SnIn2GeP4 [Fmm2]; LDA (remark: doubtful: it includes the strain energy of another functional's geometry); formation enthalpy -0.01 eV atom⁻¹
HZn2PS5 [P-1]; SevenNet-0 (machine-learned potential); V/N 20.8 Å^3/atom